Simulation summary

a Sn<sub>2</sub>OFBr(110) slab (Cmme, no. 67) (film 7.7 angstroms in thickness) was studied in HSE06, where its surface energy equals 0.13 J/m².